Q: What does optB88-vdW give for Ca2GeSiN4 [I-4]?
A: The volume is 13 Å^3/atom.

Q: What does AM05 give for Ti2IrSi2 [Immm]?
A: The volume is 15 Å^3/atom.

Task: estimate the GGA-PBEsol result for Mg3ZnS3Te [R3m].
Answer: volume 24 Å^3/atom

Task: estimate the DFT-LDA result for ordered In0.4Al0.6P0.8Sb0.2 [R3m] (-1% biaxial strain in the (11-20) plane).
Answer: volume 23 Å^3/atom